Simulation summary

compound; case; functional; remark; average inclination of the tails to the substrate normal [deg]
clean monoclinic HfO2(-111); ordered monolayer of the alcohol C4H10O (R-OH → RO* + H*, R = butyl, H* on a surface anion), packing density 4.58 molecules/nm², 2 per supercell; rev-vdW-DF2; "this kind of calculation missed its lab check; such tilts were far too large; protons moved, so the layer isn't quite the equation's product"; 35